Simulation summary

formula & space group & system & method & remark & result \\
\hline
ScPd2Cu & I4/mmm & (100) surface plane, film 4.0 angstroms in thickness & HSEsol & - & density of states within about 0.2 eV of the Fermi level 0.407 states/eV per atom \\
Mg3RhCu2In3 & P-62m & (10-10) surface plane, film 13.1 angstroms in thickness & SOGGA & doubtful & density of states within about 0.2 eV of the Fermi level 0.373 states/eV per atom \\
ZrInSb2 & Amm2 & - & r²SCAN & - & density of states within about 0.2 eV of the Fermi level 0.286 states/eV per atom; mean Fermi velocity 7.499 10⁵ m/s \\
W2Al & P-3m1 & (11-20) surface plane, film 11.1 angstroms in thickness & HSE06 & - & density of states within about 0.2 eV of the Fermi level 0.394 states/eV per atom \\
Zr2RuGe2 & P4/mbm & (100) surface plane, film 16.1 angstroms in thickness & v2-sregTM & - & density of states within about 0.2 eV of the Fermi level 0.562 states/eV per atom \\
YIr2P2 & P4/nmm & (100) surface, 8.2 Å film & PBEsol & - & density of states within about 0.2 eV of the Fermi level 0.495 states/eV per atom \\
Sc2HfRu3 & P4/mmm & (101) surface plane, film 9.1 angstroms in thickness & HSE12 & - & density of states within about 0.2 eV of the Fermi level 0.344 states/eV per atom \\
RuRhNi2 & I-4m2 & (100) surface, 3.6 Å film & HSE06 & - & density of states within about 0.2 eV of the Fermi level 0.750 states/eV per atom \\
TaIr5 & Cmmm & (010) surface plane, film 5.8 angstroms in thickness & HSE06 & - & density of states within about 0.2 eV of the Fermi level 0.621 states/eV per atom \\
VMo2CrN4 & P3m1 & (11-20) surface plane, film 5.5 angstroms in thickness & PBEsol & - & density of states within about 0.2 eV of the Fermi level 0.714 states/eV per atom \\
Ta2RuCoSi2 & R-3m & - & HSE06 & - & density of states within about 0.2 eV of the Fermi level 0.716 states/eV per atom \\
Hf3AuGa3 & C2/m & (100) surface, 9.6 Å film & SCAN+rVV10 & - & density of states within about 0.2 eV of the Fermi level 0.697 states/eV per atom \\